DFT results

hexagonal HfSe2 (hafnium(IV) selenide) (P63mc) by rVV10 (remark: without LO-TO splitting) → highest zone-center phonon frequency 216 cm-1
tetragonal Ag1 In1 Sn2 (P4/mmm) by AM05 (remark: without LO-TO splitting) → highest zone-center phonon frequency 113 cm-1
trigonal S1 Se5 Sn2 Ti1 (P3m1) by rVV10 (remark: doubtful: differences from other cells or methods may come from unequal k-meshes, smearings or other settings; without LO-TO splitting) → highest zone-center phonon frequency 300 cm-1
Pb2SnZnSe4 (Pm), on the lattice of Pb2SnZnS4 by DFT-PBEsol (remark: without LO-TO splitting) → highest zone-center phonon frequency 214 cm-1
hexagonal As2 Lu1 Ta1 (P63/mmc) by HISS (remark: without LO-TO splitting) → highest zone-center phonon frequency 259 cm-1
rhombohedral Ca1 O6 Sc2 Sn1 (R3) by r2SCAN+D3(BJ) (remark: without LO-TO splitting) → highest zone-center phonon frequency 666 cm-1
tetragonal Al3 P1 Sb2 (I-4m2) by DFT-r2SCAN (remark: without LO-TO splitting) → highest zone-center phonon frequency 389 cm-1
monoclinic ordered Zr0.5Ti0.5S3 (Pm), [010], [001] shear strain component = +5.4% by r2SCAN+D3(BJ) (remark: without LO-TO splitting) → highest zone-center phonon frequency 576 cm-1